r2SCAN+U run on BaSrMn2O6 (Fm-3m) finished: density = 6.24 g/cm³, energy above competing phases = 104 meV/atom
r²SCAN run on spinel LiTi2O4 finished: density = 3.73 g/cm³, energy above competing phases = -16 meV/atom, states at Fermi level = 0.27 per eV per atom
optB86b-vdW run on lead arsenide Pb5As4 (P-3m1, No. 164) finished: density = 8.93 g/cm³, energy above competing phases = 57 meV/atom, states at Fermi level = 0.41 per eV per atom
r²SCAN run on intermetallic Nb2Co3Sn2 (R3m, No. 160) finished: density = 9.01 g/cm³, energy above competing phases = 105 meV/atom, cohesive energy = 4.95 eV/atom, states at Fermi level = 0.32 per eV per atom
r²SCAN run on La2SiP2S2 (Imma, No. 74) finished: density = 3.99 g/cm³, energy above competing phases = 465 meV/atom, cohesive energy = 4.77 eV/atom, states at Fermi level = 0.40 per eV per atom
r²SCAN run on holmium cobalt silicide HoCoSi (Pnma, No. 62) finished: density = 8.53 g/cm³, energy above competing phases = 33 meV/atom, states at Fermi level = 0.66 per eV per atom
r2SCAN+rVV10 run on Mg3Al2C2S2 (P-3m1, No. 164) finished: density = 2.86 g/cm³, energy above competing phases = 54 meV/atom, cohesive energy = 4.65 eV/atom
r²SCAN run on CdSn2TeO8 (C2/c, No. 15) finished: density = 6.91 g/cm³, energy above competing phases = 52 meV/atom, cohesive energy = 4.22 eV/atom
r2SCAN+D4 run on tungsten sulfoselenide (WSeS) (P-3m1, No. 164) finished: density = 8.38 g/cm³, energy above competing phases = 13 meV/atom
r²SCAN run on Ge3NbN5 (P-3m1, No. 164) finished: density = 5.70 g/cm³, energy above competing phases = 92 meV/atom, cohesive energy = 5.01 eV/atom, states at Fermi level = 0.16 per eV per atom
r²SCAN run on Sr2Te7O16 (P1, No. 1) finished: density = 5.11 g/cm³, energy above competing phases = 63 meV/atom, cohesive energy = 4.03 eV/atom
r²SCAN run on Rh2Ir (P63/mmc) finished: density = 15.85 g/cm³, energy above competing phases = 35 meV/atom, cohesive energy = 5.99 eV/atom, states at Fermi level = 1.10 per eV per atom
r2SCAN+rVV10 run on La2PoTe3 (P-4m2, No. 115) finished: density = 7.37 g/cm³, energy above competing phases = -3 meV/atom, cohesive energy = 4.63 eV/atom, states at Fermi level = 0.19 per eV per atom
r²SCAN run on Y2Bi5Ga2O11 (Aem2) finished: density = 7.65 g/cm³, energy above competing phases = 117 meV/atom, cohesive energy = 4.74 eV/atom, states at Fermi level = 0.15 per eV per atom
GGA-PBEsol run on titanium sulfide Ti3S4 (P63/m, No. 176) finished: density = 3.54 g/cm³, energy above competing phases = -20 meV/atom, states at Fermi level = 0.24 per eV per atom; vs measured: Ti3S4 (phase not stated): density 3.75 g/cm³
r2SCAN+D4 run on W3Se2S4 (P-3m1) finished: density = 8.11 g/cm³, energy above competing phases = 12 meV/atom
r²SCAN run on Mn6WO12 (R-3) finished: density = 5.99 g/cm³, energy above competing phases = 67 meV/atom, cohesive energy = 5.31 eV/atom
r²SCAN run on LiTb4Ga6Al6 (Im-3m) finished: density = 6.34 g/cm³, energy above competing phases = 39 meV/atom, states at Fermi level = 0.35 per eV per atom
r2SCAN+U run on Ag4Mn3O8 (R32) finished: density = 6.63 g/cm³, energy above competing phases = 26 meV/atom
r²SCAN run on intermetallic Mg2HgCd (Fm-3m, No. 225) finished: density = 7.32 g/cm³, energy above competing phases = 16 meV/atom, cohesive energy = 1.40 eV/atom, states at Fermi level = 0.30 per eV per atom
r²SCAN run on Sr4PdPt4Cd (C2/m) finished: density = 9.37 g/cm³, cohesive energy = 4.32 eV/atom, states at Fermi level = 0.369 per eV per atom
r²SCAN run on Lu2BeO4 (Pnma) finished: density = 8.14 g/cm³, energy above competing phases = 42 meV/atom, cohesive energy = 6.97 eV/atom
r²SCAN run on ZrTiS3 (C2/m) finished: density = 4.03 g/cm³, cohesive energy = 5.60 eV/atom, states at Fermi level = 0.296 per eV per atom
r2SCAN+U run on silver orthovanadate (Ag3VO4) (P-43n, No. 218) finished: density = 6.41 g/cm³, energy above competing phases = 32 meV/atom
r²SCAN run on magnesium rhenium hydride Mg5Re2H12 (R-3m, No. 166) finished: density = 4.57 g/cm³, energy above competing phases = 26 meV/atom, cohesive energy = 3.00 eV/atom
r2SCAN+rVV10 run on gallium(III) telluride (Ga2Te3) (Cc, No. 9) finished: density = 5.56 g/cm³, energy above competing phases = -4 meV/atom, cohesive energy = 3.10 eV/atom; vs measured: Ga2Te3 (F-43m): cohesive energy 3.04 eV per atom (heats of formation); Ga2Te3 (α, F-43m): density 5.57 g/cm³ (300 K)
r²SCAN run on LaPd2Cd3 (P6/mmm) finished: density = 8.85 g/cm³, energy above competing phases = 44 meV/atom, cohesive energy = 3.09 eV/atom, states at Fermi level = 0.70 per eV per atom
r²SCAN run on Ba2YAg5S6 (C2/m) finished: density = 5.58 g/cm³, energy above competing phases = -11 meV/atom, cohesive energy = 4.11 eV/atom
r²SCAN run on manganese aluminum silicide Mn4AlSi3 (R3, No. 146) finished: density = 5.57 g/cm³, energy above competing phases = 55 meV/atom, cohesive energy = 4.11 eV/atom, states at Fermi level = 0.34 per eV per atom
r²SCAN run on magnesium tin nitride Mg2SnN (P63/mmc, No. 194) finished: density = 4.46 g/cm³, energy above competing phases = 58 meV/atom, cohesive energy = 3.43 eV/atom, states at Fermi level = 0.24 per eV per atom
r²SCAN run on Si3H4 (P21, No. 4), spin-paired calculation finished: density = 1.33 g/cm³, cohesive energy = 3.30 eV/atom
r²SCAN run on intermetallic La2NbIr3Be12 (P6/mmm, No. 191) finished: density = 8.00 g/cm³, energy above competing phases = 40 meV/atom, cohesive energy = 4.92 eV/atom, states at Fermi level = 0.23 per eV per atom